DFT results

Compound	Space group	System	Theory	Remark	Result
BiSb3	R3m	tin replacing antimony (Sn_Sb) (next to 6 Sb), 1 out of 21	DFT-PBEsol	-	density of states within about 0.4 eV of the Fermi energy 0.249 states/eV per atom
ReFeAs	P-62m	-	DFT (r2SCAN)	-	density of states within about 0.4 eV of the Fermi energy 0.655 states/eV per atom; near-E_F spin polarization -6.58 %; highest spin moment of any atom 1.304 μ_B
rock salt ZrN	Fm-3m	hafnium replacing zirconium (Hf_Zr), 1 out of 16	DFT (LDA)	-	density of states within about 0.4 eV of the Fermi energy 0.303 states/eV per atom
Ta2NbW3C5	P1	-	DFT-PBEsol	-	density of states within about 0.4 eV of the Fermi energy 0.386 states/eV per atom; mixing energy relative to Nb3W3C5 and Ta3W3C5 in the Cm structure -2.086 meV per atom
ordered Sn0.125Si0.375Ge0.5	R3m	aluminum replacing silicon (Al_Si) (site 1 of 3), 1 out of 12	DFT-PBE	-	density of states within about 0.4 eV of the Fermi energy 0.092 states/eV per atom
tetragonal perovskite PbVO3	-	-	DFT-PBEsol	-	density of states within about 0.4 eV of the Fermi energy 0.363 states/eV per atom; near-E_F spin polarization 94.07 %; highest spin moment of any atom 0.672 μ_B
MnRh2Pd2In	Pm	-	DFT (r2SCAN)	-	density of states within about 0.4 eV of the Fermi energy 0.757 states/eV per atom; near-E_F spin polarization 23.97 %; highest spin moment of any atom 3.911 μ_B
HfN	Fm-3m	-	TPSS	-	density of states within about 0.4 eV of the Fermi energy 0.278 states/eV per atom
CsCl-type CoAl	-	-	DFT (r2SCAN)	doubtful: the average over energy may be far from the value at the Fermi level itself, and can even change the other way	density of states within about 0.4 eV of the Fermi energy 0.389 states/eV per atom
FeCoSi4	R-3m	neutral Co vacancy, 24-atom cell	DFT (r2SCAN)	-	density of states within about 0.4 eV of the Fermi energy 0.513 states/eV per atom
PdNi3Si4	Pm	Cu substituting for Ni (site 3 of 3), 1 in 12	DFT (r2SCAN)	-	density of states within about 0.4 eV of the Fermi energy 0.269 states/eV per atom
Hf3CN2	P2/m	-	DFT-PBEsol	-	density of states within about 0.4 eV of the Fermi energy 0.253 states/eV per atom
TiSnS4	P2/m	-	DFT (r2SCAN)	-	density of states within about 0.4 eV of the Fermi energy 0.135 states/eV per atom
Ta3WSi2	C2	-	RPBE	doubtful: the average over energy may be far from the value at the Fermi level itself, and can even change the other way	density of states within about 0.4 eV of the Fermi energy 0.631 states/eV per atom
HfZrSe3Te	P3m1	-	DFT (LDA)	-	density of states within about 0.4 eV of the Fermi energy 0.203 states/eV per atom
ThTiB4	Cmmm	carbon replacing boron (C_B) (site 2 of 3), 3.12% C substitution	DFT (r2SCAN)	-	density of states within about 0.4 eV of the Fermi energy 0.265 states/eV per atom
Co3NiSi8	Cmmm	neutral interstitial boron atom (B_i), calculated in a cell of 24 atoms	DFT-PBE	-	density of states within about 0.4 eV of the Fermi energy 0.208 states/eV per atom
rock salt ZrC	Fm-3m	-	DFT-PBE	-	density of states within about 0.4 eV of the Fermi energy 0.157 states/eV per atom
Ni5Zn2Al3	P4/mmm	iron replacing nickel (Fe_Ni) (next to 8 Zn), 10% Fe substitution	DFT-PBE	-	density of states within about 0.4 eV of the Fermi energy 0.534 states/eV per atom; near-E_F spin polarization -11.48 %; net spin magnetic moment per cell 1.827 μ_B; highest spin moment of any atom 2.178 μ_B
Hf5ZrN6	C2/m	neutral missing hafnium atom (v_Hf) (site 2 of 3), calculated in a cell of 36 atoms	DFT-PBE	-	density of states within about 0.4 eV of the Fermi energy 0.267 states/eV per atom
TiMoC2	R-3m	N substituting for C, 1 in 14	DFT (r2SCAN)	-	density of states within about 0.4 eV of the Fermi energy 0.322 states/eV per atom
pyrite-type PtBi2	-	neutral missing bismuth atom (v_Bi), calculated in a cell of 24 atoms	DFT-PBEsol	-	density of states within about 0.4 eV of the Fermi energy 0.435 states/eV per atom
Ta2Nb3TiC6	Pm	-	DFT (LDA)	-	density of states within about 0.4 eV of the Fermi energy 0.342 states/eV per atom
Hf4C2N	F222	-	DFT-PBE	-	density of states within about 0.4 eV of the Fermi energy 0.396 states/eV per atom; mixing energy relative to Hf4N3 and Hf4C3 in the I4/mmm structure -25.07 meV per atom